Simulation summary

Rh2Si2Y (I4/mmm, No. 139) / r²SCAN + spin-orbit coupling (remark: not checked against measurements) / ballistic conductance per area (across the (001) plane): 0.585 ×10¹⁵ S/m² / ballistic conductance per area (across the (100) plane): 0.422 ×10¹⁵ S/m² / ballistic conductance per area (across the (110) plane): 0.410 ×10¹⁵ S/m² / ballistic conductance per area (across the (101) plane): 0.445 ×10¹⁵ S/m² / ballistic conductance per area (across the (111) plane): 0.433 ×10¹⁵ S/m² / ballistic conductance per area (mean over all planes): 0.479 ×10¹⁵ S/m²
Ta2Se8I (I422), r2SCAN structure / r²SCAN (remark: without dispersion, so weakly bound layers or chains may lie too far apart) / ballistic conductance per area (across the (001) plane): 0.123 ×10¹⁵ S/m² / ballistic conductance per area (across the (100) plane): 0.0103 ×10¹⁵ S/m² / ballistic conductance per area (across the (110) plane): 0.0115 ×10¹⁵ S/m² / ballistic conductance per area (across the (101) plane): 0.0743 ×10¹⁵ S/m² / ballistic conductance per area (across the (111) plane): 0.0581 ×10¹⁵ S/m²
Cu4Ge4Lu3 (Immm, No. 71), r2SCAN structure, axes a < b < c / r²SCAN + spin-orbit coupling / ballistic conductance per area (across the (111) plane): 0.290 ×10¹⁵ S/m²
YHg (Pm-3m), r2SCAN structure / r²SCAN + spin-orbit coupling / ballistic conductance per area (across the (001) plane): 0.494 ×10¹⁵ S/m² / ballistic conductance per area (across the (110) plane): 0.565 ×10¹⁵ S/m² / ballistic conductance per area (across the (111) plane): 0.588 ×10¹⁵ S/m²